DFT (PBEsol) predicts that Ta2CrMn2V (No. 12) has a bulk modulus K of 246 GPa.

r2SCAN meta-GGA predicts that Nb2AlC (R3m) (on the lattice of Nb2GaC) (remark: without LO-TO splitting) has a maximum zone-center phonon frequency (no LO-TO splitting) of 633 cm-1.

r2SCAN meta-GGA predicts that BaSrCa2O4 (No. 123) has a maximum phonon frequency at Γ (simulation cell) of 384.7 cm-1.

B3PW91 gives CdZn4S4Se (No. 160) a computed lowest direct band-gap energy E_dir of 2.120 eV.

DFT (PBEsol) predicts that Mg2SnGeAs2P2 (No. 5) (remark: doubtful) has an average ε_∞ of 10.77 and a directionally averaged long-wavelength refractive index of 3.282.

r2SCAN meta-GGA predicts that SrMoF6 (I4/m) (-2% uniaxial strain along [110]) (remark: doubtful: the cells may differ in a second way, such as a distortion that only some of them made, so their differences needn't come from the stated change) has a strain-induced change in total energy of -17.34 meV/atom.

r²SCAN+SOC gives Cs2NaLiZn2Se4 (No. 21) an enthalpy of formation of -1.20 eV/atom.

vdW-DF2 predicts that Sr2Pd2SbAs (C2/m) (remark: doubtful) has an electronic density of states near the Fermi level (within about 0.4 eV) of 0.737 states/eV per atom.

MACE-MPA-0 (machine-learned potential) predicts that Ca6Se3S2 (C2/m) (remark: without LO-TO splitting) has a maximum zone-center phonon frequency (no LO-TO splitting) of 206 cm-1.

r2SCAN meta-GGA gives Ti2NiGa (P4/mmm) (remark: doubtful: two programs disagree under PBEsol) a c-axis resistivity scaling figure of merit (ρ_0λ) of 12.58 10⁻¹⁶ Ω m².

vdW-DF3-opt1 gives cristobalite-like boron phosphate a computed lowest direct band-gap energy E_dir of 7.607 eV.

TASK gives Cs2SrCdBi2 (No. 115) (in the Cs2SrMgBi2 lattice) a computed lowest direct band-gap energy E_dir of 1.275 eV.